Simulation summary

ζ′-Ag₂Ga, substitutional Cd on the Ga site (site 1 of 2), 1 in every 9 substituted by DFT (LDA) → density of states within about 0.4 eV of the Fermi level 0.242 states/eV per atom
CN₃Nb₂Ta₂ (space group No. 156), neutral N vacancy (site 1 of 3), supercell of 32 atoms by DFT-PBE → density of states within about 0.4 eV of the Fermi level 0.363 states/eV per atom
ScV2N2Br (space group P-6m2), neutral Br interstitial, 24-atom cell by DFT-PBEsol → density of states within about 0.4 eV of the Fermi level 0.615 states/eV per atom, spin polarisation near the Fermi level 8.59 %, net spin moment of the cell 1.271 μB, largest spin moment on one atom 1.255 μB
Pt₃RuSi₄Zr₄ (space group No. 6), substitutional Sb on the Si site (site 2 of 4), 1 in every 8 substituted by DFT-PBE → density of states within about 0.4 eV of the Fermi level 0.477 states/eV per atom